When a neutral Sb-on-Al antisite defect (Sb_Al) in ordered In0.5Al0.5As0.5Sb0.5 (space group R3m) (simulation box of 28 atoms) is calculated with r²SCAN, the near-Fermi-level density of states (DOS, window half-width ≈ 0.4 eV) is 0.385 states/eV per atom.
When CsRbPdHgI6 (space group I-4m2) is calculated with HSE06 (remark: doubtful: it includes the strain energy of another functional's geometry), the excess enthalpy over a mechanical mixture of I4/mmm Cs2PdHgI6 and I4/mmm Rb2PdHgI6 is 0.288 meV/atom.
We ran LDA on CrMn2GaN (space group Pmm2) and found that its near-Fermi-level density of states (DOS, window half-width ≈ 0.4 eV) is 0.995 states/eV per atom, its spin polarization around the Fermi energy is 2.79 % and its largest single-site spin moment (m_max) is 0.961 μ_B.
We ran rev-vdW-DF2 on Ge substituting for As in omeiite (OsAs2) (space group Pnnm) (1 in 16) (remark: doubtful: it includes the strain energy of another functional's geometry) and found that its substitution energy E_sub is 0.78 eV.
When TiTaSi4 (space group P21/m) is calculated with rSCAN, the near-Fermi-level density of states (DOS, window half-width ≈ 0.4 eV) is 0.381 states/eV per atom.
When a neutral N interstitial defect (N_i) in face-centered cubic ruthenium (relative to the pure elements, supercell of 27 atoms) is calculated with PBEsol, the E_form is 0.26 eV.
When a vanadium-on-Hf substitution in HfTi2N3 (space group I4/mmm) (1 out of 5) is calculated with PBEsol, the near-Fermi-level density of states (DOS, window half-width ≈ 0.4 eV) is 0.419 states/eV per atom.
When Li3AgCl3Br(100) surface (space group I4mm) (film thickness 5.2 Å) is calculated with PBEsol (remark: doubtful: it includes the strain energy of another functional's geometry), the γ_surf is 0.22 J/m2.
We ran PBEsol on zinc-blende indium antimonide(110) surface (space group F-43m) (film thickness 11.5 Å) and found that its calculated direct band gap is 0.595 eV. Experiment gives bulk InSb (zincblende, F-43m) a band gap of 0.17 eV (300 K).
When half-Heusler ScAuSn(110) surface (space group F-43m) (film thickness 9.2 Å) is calculated with HSE06, the calculated band gap is 0.18 eV.
We ran PBEsol on PdAuCuSn2(11-20) surface (space group P3m1) (film thickness 4.4 Å) (remark: doubtful) and found that its near-Fermi-level density of states (DOS, window half-width ≈ 0.2 eV) is 0.382 states/eV per atom.
When ordered Ta0.5Nb0.5WO4 (space group Cmm2) is calculated with SevenNet-l3i5 (machine-learned potential) (remark: doubtful: it relaxed to a cell whose proportions differ from the given one's by over 8%), the transverse sound velocity vt of the polycrystalline aggregate is 2.790 km s⁻¹ and the Debye temperature from elastic wave velocities is 401.1 K.
When a N-on-O substitution (N_O) (site 2 of 4) in SrPbTi2O6 (space group Pmm2) (N doping level: 8.33%) is calculated with LDA+U, the total spin magnetic moment of the cell is 1 μ_B and the largest single-site spin moment (m_max) is 0.533 μ_B.
When fluorite-type platinum dialuminide(111) surface (space group Fm-3m) (film thickness 6.8 Å) is calculated with PBEsol+SOC (remark: doubtful: it includes the strain energy of another functional's geometry), the γ_surf is 1.33 J/m2.
We ran PBE on the (10-10) surface of CoPd (space group R-3m) (3.9 Å film) and found that its net magnetization is 1.15 μB/atom.
We ran r²SCAN on a neutral W vacancy (V_W) (next to 2 Se, 4 Te and 2 W) in ordered W0.5Mo0.5Se0.25Te1.75 (space group Pm) (relative to the pure elements, supercell of 24 atoms) (remark: doubtful: it includes the strain energy of another functional's geometry) and found that its E_form is 2.17 eV.